Computed values

* AlCo (P4/nmm): PET-OMat-S (machine-learned potential) heat of formation -0.26 eV/atom [expt.: AlCo (CsCl type, Pm-3m): formation enthalpy = -26.4 kcal/mol]